| Crystal | Symmetry | System | Method | Remark | Ionization energy from the highest occupied level [eV] |
|---|---|---|---|---|---|
| hafnium(IV) oxide | No. 29 | (010) surface plane, polar orthorhombic structure, axes b < c < a, 20.1 Å slab, with a stepped cut in a cell of 5.24 × 10.10 Å | DFT-r2SCAN | may be a surface state | 8.09 |
| ceric oxide | No. 225 | (110) surface plane, CaF2 prototype, stepped 15.4 Å slab in a 3.85 Å × 10.88 Å cell | DFT-r2SCAN | may depend on the slab's thickness; may be a surface state | 5.79 |